Computed values

ordered CsPbCl₁.₅I₁.₅ (space group P4̄m2, No. 115) by MACE-MPA-0 (machine-learned potential) → lowest optical phonon frequency at Γ (imaginary shown as negative) -88.74 cm-1
C₃Si (space group P4̄m2, No. 115), -1% biaxial strain in the (001) plane by RPBE → lowest optical phonon frequency at Γ (imaginary shown as negative) 474.2 cm-1, mean high-frequency relative permittivity 7.212